First-principles data

| crystal | space group | system | method | result |
|---|---|---|---|---|
| Al2NP(11-20) | R3m | 6.9-Å-thick slab | PW91 | electron affinity 3.81 eV |
| AlB4N5 | R3m | - | PET-OMat-S (machine-learned potential) | bulk modulus 306 GPa |